crystal; system; functional; shortest Y bond length at the most stable site at the domain wall [Å]; Bader charge of Y at its most stable site at the domain wall [e]; shortest bond distance around Y in the more stable domain [Å]; Bader charge on Y in the energetically favored domain [e]
Y in place of Ga at the 180° domain wall on (10-10) in wurtzite GaN; the zigzag inversion boundary IDB*, charge 0, one defect per 99 Å² of wall; r2SCAN+rVV10; 2.16; 2.00; 2.17; 1.99
Y_Hf–V_O pair at the 180° domain wall lying in the (100) plane of the polar o-phase (Pca2₁) of Hf0.5Zr0.5O2; with the tetragonal pattern kept and the polar layers in register, cations ordered in planes that alternate along c, charge +1, defect at (0, 0, 0) and (0.25, -0.25, -0.25) of the non-polar parent's cell, 3-fold O site, one defect per 51 Å² of wall; r2SCAN+rVV10; 2.17; 2.24; 2.19; 2.22
Y_Zr–V_O pair at the 180° domain wall lying in the (010) plane of the polar o-phase (Pca2₁) of ZrO2; with the tetragonal pattern reversed and the polar layers in register, which is locally Pbca, charge +1, defect at (0, 0, 0) and (0.25, -0.25, 0.25) of the non-polar parent's cell, 3-fold O site, one defect per 54 Å² of wall; r2SCAN+rVV10; 2.12; 2.22; 2.12; 2.22